tetragonal Zr2Ga [I4/mmm] by rSCAN → density of states within about 0.2 eV of the Fermi level 0.821 states/eV per atom, mean Fermi velocity 3.757 10⁵ m/s
orthorhombic Sn3HgS4 [Cmmm] by HSE06 → density of states within about 0.2 eV of the Fermi level 0.095 states/eV per atom
trigonal Fe2Ga2Ge [P-3m1] by GGA-PBEsol (remark: not the ground state) → density of states within about 0.2 eV of the Fermi level 1.044 states/eV per atom, spin polarisation near the Fermi level -64.67 %, shear modulus (Hill average) 63.73 GPa, Young's modulus (Hill average) 162.4 GPa, elastic constant C11 190.1 GPa, elastic constant C12 86.28 GPa
Nb3Co2Al3 [P-62m] by PBEsol+SOC → density of states within about 0.2 eV of the Fermi level 0.721 states/eV per atom, largest spin moment on one atom 0.620 μB, largest orbital moment on one atom, in size 0.030 μB
tetragonal Ti3Mn2Pd [P4/mmm] by r²SCAN → density of states within about 0.2 eV of the Fermi level 0.324 states/eV per atom
tetragonal SrZrCo2 [P4/mmm], constrained to the CaZrCo2 lattice by HSE06 → density of states within about 0.2 eV of the Fermi level 0.596 states/eV per atom, spin polarisation near the Fermi level -22.17 %, largest spin moment on one atom 1.693 μB
TiRu2Ge [Fm-3m] by TM → density of states within about 0.2 eV of the Fermi level 0.029 states/eV per atom
tetragonal HfZr2Ru3 [P4/mmm] by LDA → density of states within about 0.2 eV of the Fermi level 0.308 states/eV per atom
FeNi3Al4 [P4/mmm], -2.4% biaxial strain in the (100) plane by LDA → density of states within about 0.2 eV of the Fermi level 0.625 states/eV per atom
SrZn3Si [I4mm] by HSE06 (remark: doubtful) → density of states within about 0.2 eV of the Fermi level 0.249 states/eV per atom
tetragonal Zr2RuIn [P4/mmm] by TM → density of states within about 0.2 eV of the Fermi level 0.793 states/eV per atom, mean Fermi velocity 2.791 10⁵ m/s
trigonal Y3ScC2Te2 [P3m1], constrained to the Y3ScC2Se2 lattice by GGA-PBEsol → density of states within about 0.2 eV of the Fermi level 0.178 states/eV per atom
Ni5BiTe2 [I4/mmm] by HISS → density of states within about 0.2 eV of the Fermi level 0.350 states/eV per atom
rhombohedral NiAuIn2 [R3m] by GGA-PBEsol → density of states within about 0.2 eV of the Fermi level 0.509 states/eV per atom, mean Fermi velocity 5.736 10⁵ m/s, elastic constant C11 71.87 GPa, elastic constant C12 73.32 GPa, elastic constant C13 82.60 GPa, elastic constant C33 134.9 GPa
half-Heusler CdCuSb by HSE12+SOC → density of states within about 0.2 eV of the Fermi level 0.226 states/eV per atom, mean Fermi velocity 8.677 10⁵ m/s
hexagonal YCu2Al3 [P6/mmm] by HSE06 → density of states within about 0.2 eV of the Fermi level 0.217 states/eV per atom
tau-MnAl [P4/mmm], -1% uniaxial strain along [100] by GGA-PBEsol → density of states within about 0.2 eV of the Fermi level 0.535 states/eV per atom, mean Fermi velocity 4.699 10⁵ m/s, spin polarisation near the Fermi level -37.19 %, largest spin moment on one atom 2.320 μB, energy relative to the unstrained cell 0.810 meV/atom, uniaxial stress, positive in tension -2.169 GPa [measured: unstrained MnAl (τ, P4/mmm): ordered moment 1.94 μB (for Mn)]
hexagonal LuHfN [P-6m2] by r²SCAN → density of states within about 0.2 eV of the Fermi level 0.347 states/eV per atom
TaVCN [P63mc] by GGA-PBEsol → density of states within about 0.2 eV of the Fermi level 0.421 states/eV per atom, shear modulus (Hill average) 184.6 GPa, Young's modulus (Hill average) 462.3 GPa, elastic constant C11 566.1 GPa, elastic constant C12 171.2 GPa, elastic constant C13 177.7 GPa
cubic MoGe [Pm-3m], constrained to the MoSi lattice by LDA → density of states within about 0.2 eV of the Fermi level 1.137 states/eV per atom
tetragonal CaTiPt2Ga [I-4m2] by LDA → density of states within about 0.2 eV of the Fermi level 0.888 states/eV per atom
Sn2SSeTe2 [R3m] by r2SCAN+rVV10 → density of states within about 0.2 eV of the Fermi level 0.596 states/eV per atom
LaRhNiP2 [I-4m2] by r2SCAN-L → density of states within about 0.2 eV of the Fermi level 0.804 states/eV per atom
hexagonal MoAu3 [P6_3/mmc], constrained to the MoIr3 lattice by GGA-PBEsol → density of states within about 0.2 eV of the Fermi level 0.974 states/eV per atom